Computed values

When aluminum-site iron in Al3GaP4 (P-43m) is calculated with the study of a defect (r2SCAN, along one configuration coordinate), the defect emission linewidth (FWHM) at T = 300 K is 0.17 eV. When bismuth-site tin in Bi2O10Se3 (C2/c) is calculated with the study of a defect (r2SCAN, along one configuration coordinate), the defect emission linewidth (FWHM) at T = 300 K is 0.69 eV and the Huang-Rhys factor of the defect is 24.9. We ran the study of a defect (r2SCAN, along one configuration coordinate) on Ag on Al's site in zinc-blende AlP (F-43m) and found that its defect emission linewidth (FWHM) at T = 300 K is 0.25 eV and its Huang-Rhys factor of the defect is 3.8. We ran the study of a defect (r2SCAN, along one configuration coordinate) on silicon-site vanadium in moganite (silica) (C2/c) and found that its defect emission linewidth (FWHM) at T = 300 K is 0.86 eV and its Huang-Rhys factor of the defect is 9.3. We ran the study of a defect (r2SCAN, along one configuration coordinate) on germanium-site copper in GeNb2O6 (C2/c) and found that its defect emission linewidth (FWHM) at T = 300 K is 0.53 eV and its Huang-Rhys factor of the defect is 11.0.